First-principles data

When Mn substituting for Fe in Nb2Fe in I4/mcm (1 in 8) is calculated with HSE06 (remark: doubtful: the cell isn't fully relaxed), the substitutional energy is 0.82 eV.